Simulation summary

We ran HISS on the (101) surface of Nb2Pt in I4/mcm (12.0 Å film) and found that its calculated band gap E_g is 0.0 eV. In experiments on bulk Nb2Pt (P42/mnm), the band gap is 0 eV (a metal, no gap).

When a substitutional silicon impurity at the arsenic site (Si_As) (next to 2 Al and 2 In) in In2AlAs3 in #20 (1 out of 12) is calculated with hybrid DFT (HSE06), the calculated width of the largest electronic gap close to E_F is 0.986 eV and the calculated gap between the highest occupied and lowest unoccupied levels is 0.000 eV.

When Sr2Sc2O5(010) in #12 (6.2 Å thick film) is calculated with BLYP, the calculated minimum direct band gap is 3.306 eV.

When ZnO(11-20) in #160 (9.7 Å thick film) is calculated with GAM (remark: doubtful: it includes the strain energy of another functional's geometry), the surface energy γ is 1.0 J/m^2.